Simulation summary

Q: What does r2SCAN+DMFT at 600 K with a fixed double counting, paramagnetic give for Mo6Fe5BeB6 (Pmn21) (double counting: fixed, bands: r2scan, kelvin: 600)?
A: The band gap of the paramagnetic state from DMFT is 0.0 eV, the largest long-lived local moment along one axis in paramagnetic DMFT is 0.90 Bohr magnetons and the largest DMFT instantaneous on-site magnetic moment (z component) is 1.91 Bohr magnetons.

Task: estimate the PBEsol+DMFT at 600 K, paramagnetic result for tetragonal ScVN2 (I41/amd) (double counting: following, bands: pbesol, kelvin: 600).
Answer: band gap of the paramagnetic state from DMFT 0.0 eV, correlation-induced mass enhancement calculated with DMFT 1.79, Sommerfeld coefficient γ per formula unit from DMFT 8.7 mJ/(mol K²), largest long-lived local moment along one axis in paramagnetic DMFT 0.67 Bohr magnetons and largest DMFT instantaneous on-site magnetic moment (z component) 1.83 Bohr magnetons

Task: estimate the PBEsol+DMFT at 600 K with a fixed double counting, paramagnetic result for orthorhombic Co5Rh6Al5 (Pmma) (double counting: fixed, kelvin: 600).
Answer: band gap of the paramagnetic state from DMFT 0.0 eV, correlation-induced mass enhancement calculated with DMFT 2.20, Sommerfeld coefficient γ per formula unit from DMFT 111.1 mJ/(mol K²), largest long-lived local moment along one axis in paramagnetic DMFT 1.10 Bohr magnetons and largest DMFT instantaneous on-site magnetic moment (z component) 1.74 Bohr magnetons

Task: estimate the r2SCAN+DMFT at 600 K with a fixed double counting, paramagnetic result for monoclinic Fe2Pt3Si (C2/m) (double counting: fixed, bands: r2scan, kelvin: 600).
Answer: band gap of the paramagnetic state from DMFT 0.0 eV, largest long-lived local moment along one axis in paramagnetic DMFT 2.53 Bohr magnetons and largest DMFT instantaneous on-site magnetic moment (z component) 2.75 Bohr magnetons

Task: estimate the PBEsol+DMFT at 600 K with a fixed double counting, paramagnetic result for spinel Ni3S4 (double counting: fixed, kelvin: 600).
Answer: band gap of the paramagnetic state from DMFT 0.0 eV, correlation-induced mass enhancement calculated with DMFT 1.30, Sommerfeld coefficient γ per formula unit from DMFT 14.5 mJ/(mol K²), largest long-lived local moment along one axis in paramagnetic DMFT 0.10 Bohr magnetons and largest DMFT instantaneous on-site magnetic moment (z component) 1.13 Bohr magnetons

Q: What does PBEsol+DMFT at 600 K with a fixed double counting, paramagnetic give for NiPd2Cu (P4/mmm) (double counting: fixed, bands: pbesol, kelvin: 600)?
A: The band gap of the paramagnetic state from DMFT is 0.0 eV, the correlation-induced mass enhancement calculated with DMFT is 1.87, the Sommerfeld coefficient γ per formula unit from DMFT is 34.5 mJ/(mol K²), the largest long-lived local moment along one axis in paramagnetic DMFT is 0.64 Bohr magnetons and the largest DMFT instantaneous on-site magnetic moment (z component) is 1.07 Bohr magnetons.

Q: What does r2SCAN+DMFT at 600 K with a fixed double counting, paramagnetic give for tetragonal Mn2CoGe (I-4m2) (double counting: fixed, kelvin: 600)?
A: The band gap of the paramagnetic state from DMFT is 0.0 eV and the largest DMFT instantaneous on-site magnetic moment (z component) is 3.02 Bohr magnetons.

Task: estimate the r2SCAN+DMFT at 600 K with a fixed double counting, paramagnetic result for TiCrMnC (P4/nmm) (double counting: fixed, bands: r2scan, kelvin: 600).
Answer: band gap of the paramagnetic state from DMFT 0.0 eV, largest long-lived local moment along one axis in paramagnetic DMFT 0.85 Bohr magnetons and largest DMFT instantaneous on-site magnetic moment (z component) 2.20 Bohr magnetons

Q: What does PBEsol+DMFT at 600 K, paramagnetic give for Mn4VO10 (P42/mnm) (double counting: following, kelvin: 600)?
A: The band gap of the paramagnetic state from DMFT is 0.7 eV, the largest long-lived local moment along one axis in paramagnetic DMFT is 2.90 Bohr magnetons and the largest DMFT instantaneous on-site magnetic moment (z component) is 3.13 Bohr magnetons.

Task: estimate the PBEsol+DMFT at 600 K with a fixed double counting, paramagnetic result for tetragonal La2CoBi4 (P-4m2) (double counting: fixed, kelvin: 600).
Answer: band gap of the paramagnetic state from DMFT 0.0 eV, correlation-induced mass enhancement calculated with DMFT 2.20, Sommerfeld coefficient γ per formula unit from DMFT 53.9 mJ/(mol K²), largest long-lived local moment along one axis in paramagnetic DMFT 1.10 Bohr magnetons and largest DMFT instantaneous on-site magnetic moment (z component) 1.66 Bohr magnetons

Task: estimate the PBEsol+DMFT at 600 K with a fixed double counting, paramagnetic result for cubic CuTi2Te4 (Fd-3m) (double counting: fixed, kelvin: 600).
Answer: band gap of the paramagnetic state from DMFT 0.0 eV, correlation-induced mass enhancement calculated with DMFT 1.40, Sommerfeld coefficient γ per formula unit from DMFT 23.3 mJ/(mol K²), largest long-lived local moment along one axis in paramagnetic DMFT 0.40 Bohr magnetons and largest DMFT instantaneous on-site magnetic moment (z component) 1.59 Bohr magnetons

Task: estimate the PBEsol+DMFT at 600 K with a fixed double counting, paramagnetic result for rhombohedral Co4Ga (R-3m).
Answer: band gap of the paramagnetic state from DMFT 0.0 eV, correlation-induced mass enhancement calculated with DMFT 3.43, Sommerfeld coefficient γ per formula unit from DMFT 180.5 mJ/(mol K²), largest DMFT instantaneous on-site magnetic moment (z component) 1.71 Bohr magnetons and largest long-lived local moment along one axis in paramagnetic DMFT 1.19 Bohr magnetons

Q: What does PBEsol+DMFT at 600 K with a fixed double counting, paramagnetic give for rhombohedral NbCr2C2 (R-3m) (double counting: fixed, bands: pbesol, kelvin: 600)?
A: The band gap of the paramagnetic state from DMFT is 0.0 eV, the correlation-induced mass enhancement calculated with DMFT is 2.25, the Sommerfeld coefficient γ per formula unit from DMFT is 29.8 mJ/(mol K²), the largest long-lived local moment along one axis in paramagnetic DMFT is 1.11 Bohr magnetons and the largest DMFT instantaneous on-site magnetic moment (z component) is 2.28 Bohr magnetons.

Task: estimate the PBEsol+DMFT at 600 K with a fixed double counting, paramagnetic result for orthorhombic Y2Fe3Si4 (Cmcm) (double counting: fixed, bands: pbesol, kelvin: 600).
Answer: band gap of the paramagnetic state from DMFT 0.0 eV, correlation-induced mass enhancement calculated with DMFT 2.40, Sommerfeld coefficient γ per formula unit from DMFT 59.7 mJ/(mol K²), largest long-lived local moment along one axis in paramagnetic DMFT 1.22 Bohr magnetons and largest DMFT instantaneous on-site magnetic moment (z component) 2.07 Bohr magnetons

Task: estimate the PBEsol+DMFT at 600 K with a fixed double counting, paramagnetic result for monoclinic HfTi4N (C2/c).
Answer: band gap of the paramagnetic state from DMFT 0.0 eV, correlation-induced mass enhancement calculated with DMFT 1.20, Sommerfeld coefficient γ per formula unit from DMFT 12.5 mJ/(mol K²), largest DMFT instantaneous on-site magnetic moment (z component) 1.62 Bohr magnetons and largest long-lived local moment along one axis in paramagnetic DMFT 0.14 Bohr magnetons

Task: estimate the r2SCAN+DMFT at 600 K with a fixed double counting, paramagnetic result for hexagonal YFe3Al2 (P6/mmm) (double counting: fixed, bands: r2scan, kelvin: 600).
Answer: band gap of the paramagnetic state from DMFT 0.0 eV

Task: estimate the r2SCAN+DMFT at 600 K with a fixed double counting, paramagnetic result for hexagonal ZrTiMn2Ge2 (P-62m) (double counting: fixed, bands: r2scan, kelvin: 600).
Answer: band gap of the paramagnetic state from DMFT 0.0 eV, long-time local moment from DMFT 1.73 Bohr magnetons and DMFT instantaneous local magnetic moment 2.56 Bohr magnetons

Q: What does r2SCAN+DMFT at 600 K with a fixed double counting, paramagnetic give for hexagonal Tb6CrSbTe (P-6) (double counting: fixed, bands: r2scan, kelvin: 600) (remark: 4f levels left out; 4f moments left out)?
A: The band gap of the paramagnetic state from DMFT is 0.0 eV, the correlation-induced mass enhancement calculated with DMFT is 1.27, the Sommerfeld coefficient γ per formula unit from DMFT is 24.1 mJ/(mol K²), the long-time local moment from DMFT is 1.28 Bohr magnetons and the DMFT instantaneous local magnetic moment is 2.62 Bohr magnetons.

Task: estimate the r2SCAN+DMFT at 600 K with a fixed double counting, paramagnetic result for LiZnCo4Mo2N8 (P-42m) (double counting: fixed, bands: r2scan, kelvin: 600).
Answer: band gap of the paramagnetic state from DMFT 0.0 eV, largest long-lived local moment along one axis in paramagnetic DMFT 1.21 Bohr magnetons and largest DMFT instantaneous on-site magnetic moment (z component) 1.90 Bohr magnetons

Task: estimate the r2SCAN+DMFT at 600 K with a fixed double counting, paramagnetic result for orthorhombic TaNb3C4 (Cmmm).
Answer: band gap of the paramagnetic state from DMFT 0.0 eV, correlation-induced mass enhancement calculated with DMFT 1.05, Sommerfeld coefficient γ per formula unit from DMFT 6.4 mJ/(mol K²), largest DMFT instantaneous on-site magnetic moment (z component) 1.64 Bohr magnetons and largest long-lived local moment along one axis in paramagnetic DMFT 0.02 Bohr magnetons

Task: estimate the r2SCAN+DMFT at 600 K with a fixed double counting, paramagnetic result for tetragonal Co6Pd2C (P4/mmm) (double counting: fixed, bands: r2scan, kelvin: 600).
Answer: band gap of the paramagnetic state from DMFT 0.0 eV, largest long-lived local moment along one axis in paramagnetic DMFT 1.45 Bohr magnetons and largest DMFT instantaneous on-site magnetic moment (z component) 1.81 Bohr magnetons

Task: estimate the r2SCAN+DMFT at 600 K with a fixed double counting, paramagnetic result for monoclinic Co5Ge (C2/m).
Answer: band gap of the paramagnetic state from DMFT 0.0 eV, largest DMFT instantaneous on-site magnetic moment (z component) 1.60 Bohr magnetons and largest long-lived local moment along one axis in paramagnetic DMFT 0.92 Bohr magnetons

Task: estimate the r2SCAN+DMFT at 600 K, paramagnetic result for hexagonal Cu5FeRh6O13 (P-6m2) (double counting: following, kelvin: 600).
Answer: band gap of the paramagnetic state from DMFT 1.6 eV, largest long-lived local moment along one axis in paramagnetic DMFT 4.58 Bohr magnetons and largest DMFT instantaneous on-site magnetic moment (z component) 4.62 Bohr magnetons

Q: What does PBEsol+DMFT at 600 K with a fixed double counting, paramagnetic give for cubic TaCo6Zn (Fm-3m) (double counting: fixed, bands: pbesol, kelvin: 600)?
A: The band gap of the paramagnetic state from DMFT is 0.0 eV, the correlation-induced mass enhancement calculated with DMFT is 2.15, the Sommerfeld coefficient γ per formula unit from DMFT is 87.4 mJ/(mol K²), the largest long-lived local moment along one axis in paramagnetic DMFT is 0.61 Bohr magnetons and the largest DMFT instantaneous on-site magnetic moment (z component) is 1.52 Bohr magnetons.